Calculated properties

Q: What does DFT (r2SCAN) give for amorphous Si91Sr9 oxide (remark: a learned potential made the glass)?
A: The static dielectric constant is 4.70.

Task: estimate the DFT (r2SCAN) result for amorphous 50ZnO·20SiO2·20WO3·10GeO2 (remark: a learned potential made the glass).
Answer: static dielectric constant 9.32

Task: estimate the DFT (r2SCAN) result for amorphous 59.1SiO2·13.6B2O3·27.3ZnO (remark: a learned potential made the glass).
Answer: static dielectric constant 5.19

Task: estimate the DFT (r2SCAN) result for amorphous As30Ge20Sn15Te35 (remark: a learned potential made the glass).
Answer: static dielectric constant 31.6

Task: estimate the DFT (r2SCAN) result for amorphous 80.2SiO2·19.8B2O3 (remark: a learned potential made the glass).
Answer: static dielectric constant 3.59

Q: What does DFT (r2SCAN) give for amorphous Ge20Sb14Se66 (remark: a learned potential made the glass)?
A: The static dielectric constant is 10.7.

Q: What does DFT (r2SCAN) give for amorphous Si0.7Al0.3O1.023N0.551 (remark: a learned potential made the glass)?
A: The static dielectric constant is 6.69.

Task: estimate the DFT (r2SCAN) result for amorphous Ge28Te22Se50 (remark: a learned potential made the glass).
Answer: static dielectric constant 11.7

Q: What does DFT (r2SCAN) give for amorphous 88SiO2·12ZrO2 (remark: a learned potential made the glass)?
A: The static dielectric constant is 4.52.

Task: estimate the DFT (r2SCAN) result for amorphous Ge14Se58S28 (remark: a learned potential made the glass).
Answer: static dielectric constant 6.59

Task: estimate the DFT (r2SCAN) result for amorphous 93SiO2·7P2O5 (remark: a learned potential made the glass).
Answer: static dielectric constant 3.94

Task: estimate the DFT (r2SCAN) result for amorphous 73.4SiO2·15.8Li2O·10.8B2O3 (remark: a learned potential made the glass).
Answer: static dielectric constant 4.82

Q: What does DFT (r2SCAN) give for amorphous 28.2Al2O3·50SiO2·21.8GeO2 (remark: a learned potential made the glass)?
A: The static dielectric constant is 6.28.

Q: What does DFT (r2SCAN) give for amorphous Si oxynitride with 70% N (remark: a learned potential made the glass)?
A: The static dielectric constant is 7.50.

Q: What does DFT (r2SCAN) give for amorphous Si36H27C22N15 at 2.578 g/cm³ (remark: a learned potential made the glass)?
A: The static dielectric constant is 8.12.

Q: What does DFT (r2SCAN) give for amorphous Si59Al35Zn6 oxide (remark: a learned potential made the glass)?
A: The static dielectric constant is 5.57.

Q: What does DFT (r2SCAN) give for amorphous Si0.84Zr0.16O0.286N1.143 (remark: a learned potential made the glass)?
A: The static dielectric constant is 10.3.

Q: What does DFT (r2SCAN) give for amorphous Ta58Ge25Zn9Al8 oxide (remark: a learned potential made the glass)?
A: The static dielectric constant is 13.6.

Task: estimate the DFT (r2SCAN) result for amorphous Si0.69Y0.31O0.738N0.738 (remark: a learned potential made the glass).
Answer: static dielectric constant 10.8

Task: estimate the DFT (r2SCAN) result for amorphous Al0.39Si0.35B0.26O0.67N0.67 (remark: a learned potential made the glass).
Answer: static dielectric constant 7.21

Q: What does DFT (r2SCAN) give for amorphous Si66Y25Al9 oxynitride with 35% N (remark: a learned potential made the glass)?
A: The static dielectric constant is 9.55.

Task: estimate the DFT (r2SCAN) result for amorphous Ga15Ge25Te33Se27 (remark: a learned potential made the glass).
Answer: static dielectric constant 18.7

Task: estimate the DFT (r2SCAN) result for amorphous Si67La19Al14 oxynitride with 60% N (remark: a learned potential made the glass).
Answer: static dielectric constant 12.9

Task: estimate the DFT (r2SCAN) result for amorphous 74.2HfO2·18.2Nb2O5·7.5Y2O3 (remark: a learned potential made the glass).
Answer: static dielectric constant 20.1

Q: What does DFT (r2SCAN) give for amorphous 66.7SiO2·25.3B2O3·8P2O5 (remark: a learned potential made the glass)?
A: The static dielectric constant is 3.74.

Task: estimate the DFT (r2SCAN) result for amorphous Si20C11N27H42 (mass density 1.879 g cm⁻³) (remark: a learned potential made the glass).
Answer: static dielectric constant 4.86

Task: estimate the DFT (r2SCAN) result for amorphous Si52La35Al13 oxide (remark: a learned potential made the glass).
Answer: static dielectric constant 11.3

Task: estimate the DFT (r2SCAN) result for amorphous 77.8ZnO·11.1In2O3·11.1MgO (remark: a learned potential made the glass).
Answer: static dielectric constant 12.4

Q: What does DFT (r2SCAN) give for amorphous Zn75Hf14In11 oxide (remark: a learned potential made the glass)?
A: The static dielectric constant is 15.0.

Task: estimate the DFT (r2SCAN) result for amorphous Ga14Si19Sb31Te36 (remark: a learned potential made the glass).
Answer: static dielectric constant 26.0

Q: What does DFT (r2SCAN) give for amorphous Ge29Si21Ga8Te42 (remark: a learned potential made the glass)?
A: The static dielectric constant is 17.8.

Q: What does DFT (r2SCAN) give for amorphous 69.5ZrO2·23.5TiO2·7Ta2O5 (remark: a learned potential made the glass)?
A: The static dielectric constant is 25.1.